{"compound": "Sr₂F₅", "space_group": "R-3m", "system": "(11-20) face", "method": "r2SCAN+rVV10", "remark": "may be polar", "surface energy [J m⁻²]": 0.6}
{"compound": "Zr₃AuS", "space_group": "Cmcm", "method": "r2SCAN+rVV10", "calculated band gap [eV]": 0.0}
{"compound": "Ag₃SbSe₄", "space_group": "I-42m", "method": "HSE06+D3", "volume [Å^3/atom]": 26}
{"compound": "PuPS4", "space_group": "P-1", "method": "r2SCAN+rVV10", "compression modulus [GPa]": 22}
{"compound": "LuAg₁₆Ga₇Al₈Se₃₂", "space_group": "I-4", "method": "HSEsol", "ΔHf [eV atom⁻¹]": -0.7}
{"compound": "La₁₂Ga₂₀O₄₇S", "space_group": "P1", "system": "(-111) face", "method": "DFT-r2SCAN", "remark": "may be polar", "surface energy [J m⁻²]": 1.6}
{"compound": "Hf₁₅Ti₁₆MnAl₁₆", "space_group": "P-3m1", "method": "DFT-r2SCAN", "shear modulus of elasticity [GPa]": 76, "elastic modulus (E) [GPa]": 186}
{"compound": "C6ON4", "space_group": "P21/c", "system": "(102) surface", "method": "r2SCAN+rVV10", "surface energy [J m⁻²]": 0.2}
{"compound": "HgCd2S3", "space_group": "Cc", "system": "neutral Cd vacancy", "method": "r2SCAN+rVV10", "net moment change per monovacancy (ΔM_vac) [μB]": 0.00}
{"compound": "rock-salt hafnium(III) nitride", "space_group": "Fm-3m", "system": "Nb at infinite dilution", "method": "DFT-r2SCAN", "niobium heat of solution [eV]": 0.06, "E_sol(Nb) at the solubility limit [eV]": 0.33, "volume change per Nb solute atom [Å^3]": -1.2}
{"compound": "NaNdO2", "space_group": "I41/amd", "method": "DFT-HSE06", "remark": "4f levels left out", "calculated band gap [eV]": 5.0}
{"compound": "Y₃GaO₆", "space_group": "Cmc2₁", "system": "(110) face", "method": "band alignment in G0W0 (on r2SCAN's bands)", "IP (G0W0, most stable surface) [eV]": 6.89, "G0W0 electron affinity [eV]": 0.84}